PBEsol gives solute Ag at the Mo(110)/bcc-Ta(110) CSL heterointerface (one solute atom per 0.63 nm², matched at 9:8 surface cells, rotated by 19.5°, Ta strained by 1.1% and 1.1%) (remark: not checked against measurements; an idealized interface, with no sites tried inside the Ta; an atom of the conductor has entered the other material) a lowest segregation energy, referenced to a substitutional site in bulk Mo (negative values favour segregation) of -0.56 eV.

r2SCAN+rVV10 predicts that the point defect Pb_Ge in Ge4SeS3 [P-1, triclinic] (an ordered alloy, on the 2i site with 3 S neighbours at a mean 2.44 Å) has a net atomic charge of Pb from Bader analysis, defect charge state 0 of 1.02 e.

G0W0@ωB97X-D3(BJ)//ωB97X-D3(BJ) gives gaseous NFCl2 (name: dichlorofluoroamine) a vertical ionization energy from occupied level 1 (counted from the HOMO, degenerate levels as one) of 11.3 eV, a vertical ionization energy from occupied level 2 (counted from the HOMO, degenerate levels as one) of 12.3 eV, a vertical ionization energy from occupied level 3 (counted from the HOMO, degenerate levels as one) of 12.8 eV, a vertical ionization energy from occupied level 4 (counted from the HOMO, degenerate levels as one) of 13.3 eV, a vertical ionization energy from occupied level 5 (counted from the HOMO, degenerate levels as one) of 14.6 eV and a vertical ionization energy from occupied level 6 (counted from the HOMO, degenerate levels as one) of 15.2 eV.

r2SCAN predicts that a Zn atom (bonded to 4 O; to 5 O without the defect; 2.44 Å from the defect) at an O vacancy holding two H (charge +2; as one H on metal and a hydroxyl; the missing O was bonded to 2 In and 2 Zn; nearest metals In at 2.1 Å, Zn at 2.1 Å, Zn at 2.4 Å, In at 2.8 Å and Zn at 3.0 Å) in In-Zn-O in the amorphous phase (In:Zn at. ratio 1:2) (remark: not checked against measurements; a learned potential made the glass; without the cell's charged background, about 0.2 eV higher per unit of positive charge; with the core hole its sign may differ) has a Zn 1s XPS binding energy shift (initial-state approximation) referenced to the mean of all Zn sites in the defect-free film of 0.08 eV and an initial-state contribution to the Zn 1s binding energy shift, referenced to the same atom with no defect present of 0.51 eV.

LAK on r2SCAN geometries predicts that Pb-substituted 4H-SiC (P63mc, dopant concentration 7.6×10²⁰ cm⁻³, 1.56% of Si positions) (periodic array of neutral dopants, site beside 4 C (hexagonal), at the undoped r2SCAN lattice, site symmetry 3m, no spin-orbit coupling) (remark: not checked against measurements; another form is close in energy, and other methods may prefer it) has a ΔE of the lowest split CBM level (doped minus undoped) of -0.018 eV, a spectral weight of the lowest level of the split conduction band edge of 30 %, a change in energy on doping of the second-lowest level arising from the conduction band edge splitting of 0.027 eV and a CB-edge spectral weight in the 2nd-lowest split level of 63 %.

binary-encounter-Bethe (BEB) theory on G0W0 levels//ωB97X-D3(BJ) gives gaseous IrCp(CO)2 (name: dicarbonyl(cyclopentadienyl)iridium) (remark: not checked against measurements) a 8 eV total electron ionisation (EI) cross-section of 0.0845 Å², a 10 eV total electron ionisation (EI) cross-section of 0.817 Å², a 12 eV total electron ionisation (EI) cross-section of 2.19 Å², a 15 eV total electron ionisation (EI) cross-section of 4.45 Å², a 20 eV total electron ionisation (EI) cross-section of 9.33 Å² and a 30 eV total electron ionisation (EI) cross-section of 16.7 Å².

rev-vdW-DF2 predicts that Rh(CH2CHCH2)3 on the (111) surface of rhodium precovered with 3.8 NH species per nm² (1.57 nm² cell) has a shortest bond from adsorbate Rh to surface Rh of 2.99 Å and a d_Rh–H of the adsorbed species of 1.82 Å.

harmonic transition-state theory on rev-vdW-DF2 gives the elementary step acac* + H2O2* -> Hacac* + OOH* on the Cu(111) surface (Hacac: acetylacetone (enol), acac: acetylacetonate) (remark: this method missed its lab check on barriers) a log10 of the reverse rate constant in s⁻¹ at 300 °C, per site at unit coverages of 11.8.

RPBE//rev-vdW-DF2 gives SiH3CH3* dissociation to CH3* and SiH3* on the mixed Ni/Si termination of NiSi(010) (b < a < c setting) an E_TS − E_IS, with the adsorbed reactant as initial state of 1.10 eV and an apparent activation energy relative to the gas-phase reactant of 0.92 eV.

r2SCAN+rVV10 predicts that the antipolar Pbca phase of ZrO2 with Ga substituted on 12.5% of the cation sites and 3.12% of the O sites vacant for charge compensation (clamped to the polar phase's (001) plane at +2% biaxial strain, in its own lowest orientation, one quasi-random Zr28Ga4O62 cell) has a Bader charge of Ga (average) of 1.99 e, a Bader charge of Zr (average) of 2.68 e and a Bader charge of O (average) of -1.34 e.

HSE06 ΔSCF on r2SCAN+rVV10 geometries gives a C atom (bonded to 3 H and Al; one of 2 alike) of intact adsorbed AlMe3 on clean GaAs(110) surface (coverage 0.74 per nm²) (remark: not checked against measurements) a chemical shift of the carbon 1s binding energy relative to carbon bound to 3 H and Al in vapour-phase trimethylaluminium of -1.01 eV.

PBEsol on r2SCAN+rVV10 geometries gives perovskite SrZrO3 with 2 Na for Sr and 1 O vacancy in 8 formula units (lowest arrangement found, stress-free, space group Pm, pseudocubic axes a ≤ b ≤ c) (remark: not checked against measurements) a site-averaged aa component of the Zr Born effective charge tensor of 5.85 e, a mean Zr BEC along b of 5.88 e, an avg. Zr Born effective charge (BEC, cc component) of 5.40 e, a site-averaged aa component of the O Born effective charge tensor of -2.77 e, a mean O BEC along b of -2.78 e and an avg. O Born effective charge (BEC, cc component) of -2.63 e.

DD-RSH-CAM gives the point defect La_In in InAl3As4 [P-43m, cubic] (an ordered alloy) (remark: less sure for a partly filled d or f shell; a charge may not be stable) a (+/0) donor level above the valence band of 0.09 eV and a (+/0) donor level below the conduction band of 2.17 eV.

ωB97M-V//ωB97X-D3(BJ) gives the gas-phase NiCl2···GeH4 adduct formed prior to ligand exchange to NiHCl and GeH3Cl (triplet) (remark: not checked against measurements) an enthalpy minus the summed enthalpies of the isolated reactants, all at 298 K of -26.3 kJ mol⁻¹.

RPBE at r2SCAN's lattice gives Si on La's site next to Sr on La's site in hexagonal La2O3 [P-3m1] (charge 0, C1 but nearly Cs symmetry) an average Si–O bond length over 4 bonds to the defect Si of 1.669 Å.

harmonic transition-state theory on rev-vdW-DF2 gives the splitting of surface-bound CoH(PF3)4 into adsorbed Co(PF3)4 and one hydrogen adatom on the silicon-terminated (111) face of CoSi2 precovered with 6.1 cobalt atoms per square nanometer (1.49 nm² cell) (remark: this method missed its lab check on clean surfaces' barriers; an adsorbed state may be short-lived; the barrier may be far too high, as the path may not begin at the reactant's lowest pose; the program warned about an electronic state; only an estimate, as no saddle converged; may be too fast, as any rise to the separated fragments isn't counted) a base-10 logarithm of the forward reaction rate constant in s⁻¹ at 200 °C of 8.2, a base-10 logarithm of the forward reaction rate constant in s⁻¹ at 300 °C of 8.7 and a base-10 logarithm of the forward reaction rate constant in s⁻¹ at 400 °C of 9.1.

PBE0-D3(BJ)/SMD//B3LYP-D4 gives the solution-phase Si-Si bond oxidation of Si(SiH3)F2-SiH3 (Si cluster model, oxidizer: H2O2, solvent: water) (no further explicit waters, etchant at 1 mol/L, one-step oxidation) (remark: this method missed its lab check; a closed shell was kept, though an open one is lower) an activation free energy at 25 °C (largest rise from the reactants or any earlier minimum) of 112.4 kJ mol⁻¹ and a lg(k/s⁻¹) per bond from Eyring theory at 25 °C and c(etchant) = 1 mol/L of -6.9.

HSE06 on r2SCAN geometries gives a Zn atom (bonded to 3 O; to 4 O without the defect; 3.38 Å from the defect) at an O vacancy holding two H (charge +2; as one H on metal and a hydroxyl; the missing O was bonded to 4 Zn; nearest metals Zn at 1.9 Å, Zn at 1.9 Å, Zn at 2.1 Å, Zn at 3.2 Å and Zn at 3.4 Å) in In-Zn-O in the amorphous phase (In:Zn at. ratio 1:3) (remark: such values missed their lab check; a learned potential made the glass) a ⁶⁷Zn NMR quadrupolar coupling parameter C_Q of 54.8 MHz.

binary-encounter-Bethe (BEB) theory on G0W0 levels//ωB97X-D3(BJ) predicts that gaseous RuBr3 (name: ruthenium tribromide) (remark: not checked against measurements) has a peak total electron-impact ionisation cross-section of 18.2 Å² and a position of the maximum in the electron ionisation cross-section of 64 eV.

r2SCAN+rVV10 gives Pca2₁ HfO2 with 6.25% Y on cation sites, compensated by vacancies on 1.56% of O sites ((111) film at +3% biaxial strain, one quasi-random Hf30Y2O63 cell, uniform polarization reversal with oxygen crossing the cation planes, through Pbcm) (remark: this method missed its lab check; real films switch at far lower fields) an E_c (intrinsic, max. path slope, forward) of 20.5 MV/cm and an ideal coercive field from the steepest point of the switching energy profile, backward of 19.1 MV/cm.

HSE06-D3(BJ)//r2SCAN+rVV10 predicts that the etch step (*Ge)GeH3 + HCl(g) → *GeH + GeH3Cl(g) (HCl breaking the last Ge-Ge back bond) on H/Ge(111) at a coverage of one H on every top-layer Ge atom (1.25 nm² cell) (remark: its k-points omit Γ, so the gap may be too wide) has an E_LUMO − E_vac of the slab (after the step, any gaseous product desorbed) of -3.06 eV.

r2SCAN+rVV10 predicts that the reaction N-AlEt2* + NH3 + NH3 → N-AlEt(NH2)* + C2H6 + NH3 (co-reactant's ligand exchange; following N-H* + AlEt3 → N-AlEt2* + C2H6; the grafted Al is bonded to one N and two NH2 of the surface) on β-Si3N4(0001) functionalized with 6.0 NH2 and 6.0 NH per square nanometer (1.50 nm² cell) (remark: other bonds change too) has a ZPE correction to the activation energy relative to the adsorbed state of -0.13 eV.

detailed balance with unit sticking on optB88-vdW//rev-vdW-DF2 predicts that NHNH on the (100) surface of iridium (remark: the same calculation in rev-vdW-DF2 missed its lab check on binding energies) has a log10 k_des(200 °C) in s⁻¹ of -14.7, a log10 k_des(300 °C) in s⁻¹ of -9.0 and a log10 k_des(400 °C) in s⁻¹ of -5.0.

r2SCAN gives B on Al's site next to S on N's site in wurtzite AlN [P63mc] (charge -1, Cs symmetry, atom: the defect's B, with 3 N and 2 Al as neighbours) an ω_E (stiffest axis, all other atoms clamped) of 684 cm-1, a ν̃_E (intermediate-stiffness axis, all other atoms fixed) of 594 cm-1, a ν̃_E (softest axis, all other atoms fixed) of 556 cm-1 and an Einstein frequency along the stiffest axis (all other atoms fixed, 72-site supercell, single k-point) of 686 cm-1.